- tetragonal BaLi₂GeS₄ (space group I-42m): r²SCAN theoretical bandgap energy 2.57 eV [measured: band gap = 3.66 eV (tetragonal)]
- anatase hafnium oxide (space group I4₁/amd): GGA-PBEsol (remark: doubtful) c 10.46 Å